Calculated properties

* Si(100)-(2×1), with one Cl on each dimer atom, etch step F(g) → F (on its neighbour Si), with the surface's Si-Si (the named bond) parted (the first reaction of F• near the Si-Si dimer bond of (*Si)2(*SiCl)SiCl), 1.18 nm² cell: RPBE//r2SCAN+rVV10 (remark: r2SCAN+rVV10 missed its lab check on barriers; a barrierless path may exist; a lower path may exist; another bond may react more easily; its electronic state is in doubt; semilocal DFT tends to lower or remove radicals' barriers; the etchant has already bound at the start; the saddle may be that of another motion) activation energy from the initial state 0.19 eV, TS energy relative to separated reactants -2.20 eV, effective activation energy E$_a$,eff (largest uphill climb from any state to a later one) 0.19 eV